## H-terminated Si(110) (one H per top-layer Si atom), surface Si atom (bonded to 3 Si, and to Si of the adsorbate; 0.2 Å above the adsorbate-free surface's top heavy atom) beside the adsorbed product of the step Si-H* + SiMe3(NMe2) → Si-SiMe3* + HNMe2, surface coverage 0.80 nm⁻²
r2SCAN+rVV10 results
remark: the product may have lower forms
shortest bond length Si-Si: 2.35 Å
longest bond length Si-Si: 2.39 Å
bond length Si-Si (to the adsorbate): 2.40 Å